First-principles data

Crystal	Case	Theory	Remark	e²qQ/h of ⁷³Ge [MHz]	EFG asymmetry parameter η	net unpaired spin inside the atomic Voronoi polyhedron [electrons]	s-projected spin magnetization within the atom's PAW sphere [electrons]	p contribution to the site's PAW-sphere spin magnetisation [electrons]	d-orbital spin population in the atom's PAW sphere [electrons]
alpha-quartz GeO₂	vacancy–fluorine complex (V_{O}–F_{O}), charge 0, spin 1/2, about C1 symmetry, nucleus: Ge with 3 O at 1.78 to 1.79 Å, with the most spin	HSE06	this charge is never the stable one	26.6	0.45	0.314	0.150	0.099	0.002